VCrGa [I4mm] by r2SCAN → magnitude of C$_Q$(Cr) 14.7 MHz, frequency of the uppermost Cr NQR line 7.35 MHz, V$_{zz}$(Ga) -6.47 ×10²¹ V/m², asymmetry parameter η of the Ga EFG tensor 0.00, magnitude of C$_Q$(Ga) 26.8 MHz, frequency of the uppermost Ga NQR line 13.4 MHz
TaVIr2Si2 [Pm] by r2SCAN → average Bader charge of Ta 1.64 e, average Bader charge of V 1.32 e, average Bader charge of Ir -1.89 e, average Bader charge of Si 0.42 e
ordered Sr$_{0.5}$Ca$_{0.5}$Ge$_2$ [Immm] by r2SCAN → N(E$_F$) 0.32 per eV per atom
Cs$_2$PbAt$_2$Cl$_2$ [I4/mmm] by r2SCAN+rVV10 → nearest-neighbour Pb–Cl distance 2.83 Å, nearest-neighbour Pb–At distance 3.27 Å, nearest-neighbour Cs–Cl distance 3.71 Å
Tl3ErBi2Se6 [C2/m] by r2SCAN+rVV10 (remark: 4f levels left out) → energy above the convex hull 3 meV/atom, mass per unit volume 7.97 g cm⁻³, formation energy E$_f$ calculated with spin–orbit coupling (SOC) -0.798 eV atom⁻¹
TiNb$_3$Ga$_2$ [Cmmm] by r2SCAN → Ti 3d PDOS at E$_F$ (states/eV/Ti atom) 1.13, Nb 4d PDOS at E$_F$ (states/eV/Nb atom) 0.67, Ga 4s PDOS at E$_F$ (states/eV/Ga atom) 0.014, Ga 4p PDOS at E$_F$ (states/eV/Ga atom) 0.20
BaMnGe [P4/nmm] by r2SCAN → nearest-neighbour Mn–Ge distance 2.68 Å, nearest-neighbour Ba–Ge distance 3.38 Å
Tl$_2$ScPuS$_4$ [P2/m] by r2SCAN+rVV10 → average Bader charge of Tl 0.60 e, average Bader charge of Sc 1.87 e, average Bader charge of Pu 1.79 e, average Bader charge of S -1.22 e